First-principles data

r2SCAN+D3(BJ) gives B2NP in Amm2 (at 2 GPa) (remark: doubtful) an orientationally averaged effective hole mass (harmonic average) of 0.447 m0.

PBE+D3(BJ) gives α-Li$_3$AlH$_6$ (+2% strain applied along the [0001] axis) an orientationally averaged effective hole mass (harmonic average) of 1.024 m0.

rSCAN predicts that SnGeSi$_2$O$_8$ in No. 44 (+1% strain applied along the [010] axis) has an orientationally averaged effective hole mass (harmonic average) of 1.400 m0.

r2SCAN predicts that Pb$_2$ScNbO$_6$ in No. 38 has an orientationally averaged effective hole mass (harmonic average) of 0.619 m0.